RPBE//r2SCAN+rVV10 gives the reaction H(surface) + HI(g) → I(surface) + H2(g) on Si(100)-(2×1):H (one H on each dimer atom) with 3.4 H per nm² replaced by I (1.18 nm² supercell) (remark: r2SCAN+rVV10 missed its lab check on metals) a mean ΔE_rxn from zero up to this coverage of -0.66 eV and an average reaction energy from 1.7 per nm² to this coverage of -0.64 eV. rev-vdW-DF2//r2SCAN+rVV10 gives the reaction H2O(g) → O(surface) + H2(g) on Cu(111) + 1.5 O/nm² (adsorbed on the bare surface) (0.66 nm² supercell) (remark: r2SCAN+rVV10 missed its lab check) a mean ΔE_rxn from zero up to this coverage of 0.78 eV. rev-vdW-DF2//r2SCAN+rVV10 gives the reaction H2O(g) → O(surface) + H2(g) on Al(111) + 21.8 O/nm² (adsorbed on the bare surface) (0.83 nm² supercell) (remark: r2SCAN+rVV10 missed its lab check; a rebuilt layer, which a real surface needn't reach) a mean ΔE_rxn from zero up to this coverage of -2.51 eV. rev-vdW-DF2//r2SCAN+rVV10 gives the reaction OH(surface) + HBr(g) → Br(surface) + H2O(g) on a-HfO2, initial OH density 6.7 nm⁻², OH → Br exchange 6.7 nm⁻² (1.20 nm² supercell) (remark: not checked against measurements; a rebuilt layer, which a real surface needn't reach; one patch of a glass that a learned potential made) a mean ΔE_rxn from zero up to this coverage of -0.08 eV and an average reaction energy from 5.0 per nm² to this coverage of 0.37 eV.